Calculations on P<sub>Te</sub> (site 2 of 3) in monoclinic Sc<sub>5</sub>Te<sub>8</sub> in C2/m (1 out of 16) with WC yield an electronic density of states near the Fermi level (within about 0.4 eV) of 0.382 states/eV per atom.
With OFR2, we obtain for Sr<sub>i</sub>[0] in orthorhombic SrCu in Pnma (supercell of 32 atoms) an electronic density of states near the Fermi level (within about 0.4 eV) of 0.598 states/eV per atom.
Calculations on Ca<sub>La</sub> (next to 12 La) in tetragonal La<sub>5</sub>Au in P4/mmm (1 out of 20) with DFT (PBEsol) yield an electronic density of states near the Fermi level (within about 0.4 eV) of 1.325 states/eV per atom.
With BEEF-vdW, we obtain for V<sub>Si</sub>[0] (site 3 of 3) in tetragonal La<sub>2</sub>Ni<sub>3</sub>ZnSi<sub>4</sub> in P-4m2 (supercell of 30 atoms) an electronic density of states near the Fermi level (within about 0.4 eV) of 0.516 states/eV per atom.
Calculations on Li<sub>Mg</sub> in tetragonal BaMgAl<sub>3</sub> in I-4m2 (1 out of 9) with MS-B86bl yield an electronic density of states near the Fermi level (within about 0.4 eV) of 0.367 states/eV per atom.
With DFT (LDA), we obtain for Pb<sub>Ti</sub> in L12 TiAl<sub>3</sub> in Pm-3m (doped with 25% lead) an electronic density of states near the Fermi level (within about 0.4 eV) of 0.493 states/eV per atom.
With r²SCAN+rVV10, we obtain for monoclinic WHfTe<sub>2</sub>S<sub>2</sub> in Cm an electronic density of states near the Fermi level (within about 0.4 eV) of 0.505 states/eV per atom, a modulus of rigidity (Hill average) of 22.71 GPa, an aggregate Young's modulus Y (VRH) of 57.17 GPa and a ν<sub>VRH</sub> of 0.259.
With hybrid DFT (HSE06), we obtain for Te<sub>Cl</sub> in orthorhombic Ag<sub>2</sub>ClF<sub>2</sub> in Fddd (1 out of 6) (remark: doubtful: the cells may differ in a second way, such as a distortion that only some of them made, so their differences needn't come from the stated change) an electronic density of states near the Fermi level (within about 0.4 eV) of 0.271 states/eV per atom.